Calculations on F in dilute solid solution in zirconium titanium carbide ZrTiC$_{2}$ (R-3m) with PBEsol yield a heat of solution of F on C's site of -4.60 eV, a heat of solution of F on C's site at saturation of -0.18 eV and a change of volume by one atom of F on C's site of 3.1 Å³.